HfTi$_2$NbN$_4$ in No. 65 was studied in r2SCAN, where its lattice constant a equals 6.185 Å, its lattice constant b equals 8.719 Å and its lattice constant c equals 3.091 Å.

Within r2SCAN+rVV10, MnAsS$_4$ in No. 12 is found to have a net magnetic moment of 0.37 μB/atom.